First-principles data

crystal, system, theory, remark, result
hydroxylated (-111) face of monoclinic-phase HfO2 bearing 2.3 terminal and 2.3 bridging OH groups per square nanometer, "O atom (bonded to H and C, and to Hf of the surface; donating an H bond to O) of intact adsorbed BuOH, coverage 0.76 per nm²", r2SCAN+rVV10, -, bond length O-H 1.00 Å; bond length O-C 1.43 Å; bond length O-Hf (to the surface) 2.26 Å; hydrogen-bond length from H to its acceptor (donated to O) 1.65 Å; height above the adsorbate-free surface's top heavy atom 0.4 Å
α-cristobalite SiO2(101) slab with single (Q3) silanols at a coverage of 4.9 nm⁻², "surface O atom (bonded to H and Si, and to Si of the adsorbate; donating an H bond to O; 0.3 Å below the adsorbate-free surface's top heavy atom) beside intact adsorbed SiH2, coverage 0.61 per nm²", r2SCAN+rVV10, "at best metastable, as a reacted form is lower", bond length O-H 0.98 Å; bond length O-Si 1.69 Å; bond length O-Si (to the adsorbate) 1.97 Å; hydrogen-bond length from H to its acceptor (donated to O) 2.16 Å
bare amorphous InGaZnO4, "O atom (bonded to H and C, and to Zn of the surface; donating an H bond to O) of intact adsorbed MeOH, coverage 0.86 per nm²", r2SCAN+rVV10, "one small patch, and a learned potential made the glass", bond length O-H 1.02 Å; bond length O-C 1.44 Å; bond length O-Zn (to the surface) 2.02 Å; hydrogen-bond length from H to its acceptor (donated to O) 1.62 Å; height above the adsorbate-free surface's top heavy atom 0.2 Å
"hydroxylated monoclinic ZrO2(-111), with 4.5 bridging OH per nm²", "O atom (bonded to H and C, and to Zr of the surface; donating an H bond to O) of intact adsorbed hexafluoroacetylacetone (enol), coverage 0.75 per nm²", r2SCAN+rVV10, "at best metastable, as a reacted form is lower; a bond of the surface opens", bond length O-H 1.02 Å; bond length O-C 1.35 Å; bond length O-Zr (to the surface) 2.64 Å; hydrogen-bond length from H to its acceptor (donated to O) 1.55 Å; height above the adsorbate-free surface's top heavy atom 0.9 Å
hydroxylated wurtzite ZnO(0001) (5.6 bridging OH/nm²), "surface O atom (bonded to H and Zn, and to Zr of the adsorbate; donating an H bond to O; 0.6 Å above the adsorbate-free surface's top heavy atom) beside the adsorbed product of the step O-H* + ZrCl4 → O-ZrCl3* + HCl, coverage 0.92 per nm²", r2SCAN+rVV10, the slab has an unscreened polarization field; the product may have lower forms, bond length O-H 1.01 Å; bond length O-Zn 2.00 Å; bond length O-Zr (to the adsorbate) 2.05 Å; hydrogen-bond length from H to its acceptor (donated to O) 1.61 Å
hydroxylated α-Al2O3(0001) slab carrying 15.3 bridging OH groups per square nanometer of surface, "O atom (in C6H17HfN2O; bonded to H and Hf; accepting an H bond from O) of the adsorbed product of the step O-Hf(NEtMe)3* + H2O → O-Hf(NEtMe)2(OH)* + HNEtMe (earlier: Hf(NEtMe)4 binds at O-H and loses NEtMe as HNEtMe), coverage 0.73 per nm²", r2SCAN+rVV10, the product may have lower forms, bond length O-H 0.96 Å; bond length O-Hf 2.05 Å; hydrogen-bond length from H to its acceptor (accepted from O) 2.00 Å; height above the adsorbate-free surface's top heavy atom 2.3 Å
"(NH2 + H)/Si(100)-(2×1) (one pair per dimer, all NH2 on one side of the row)", "O atom (in C2H4O2; bonded to H and C) of reacted acetic acid (inserted into a surface Si-Si bond), coverage 0.85 per nm²", r2SCAN+rVV10, other products may be lower, bond length O-H 0.97 Å; bond length O-C 1.41 Å; height above the adsorbate-free surface's top heavy atom 0.0 Å
adsorbate-free Al (111) facet, "O atom (bonded to H, and to 3 Al of the surface) of intact adsorbed OH, coverage 0.91 per nm²", r2SCAN+rVV10, -, bond length O-H 0.97 Å; shortest bond length O-Al (to the surface) 2.03 Å; longest bond length O-Al (to the surface) 2.05 Å; height above the adsorbate-free surface's top heavy atom 1.1 Å
adsorbate-free Rh (111) facet, "O atom (bonded to H and C) of intact adsorbed EtCOOH, coverage 1.01 per nm²", r2SCAN+rVV10, -, bond length O-H 1.00 Å; bond length O-C 1.31 Å; height above the adsorbate-free surface's top heavy atom 3.0 Å
adsorbate-free Ir (111) facet, "O atom (bonded to H and C) of intact adsorbed HCOOH, coverage 0.98 per nm²", r2SCAN+rVV10, -, bond length O-H 1.01 Å; bond length O-C 1.29 Å; height above the adsorbate-free surface's top heavy atom 3.0 Å
adsorbate-free Ru (0001) facet, "O atom (bonded to H and C) of intact adsorbed tBuCOOH, coverage 0.99 per nm²", r2SCAN+rVV10, -, bond length O-H 1.00 Å; bond length O-C 1.31 Å; height above the adsorbate-free surface's top heavy atom 3.1 Å